Calculated properties

[HISS] Si, substitutional palladium, net spin 0 μB at charge 0 and 1 μB at charge -1 (remark: the spin is unsure; other motions may carry the capture; the carrier changes its orbital on the way; such barriers missed their lab check, and real ones can be far lower): Marcus capture barrier (hole capture at charge -1) = 1.09 eV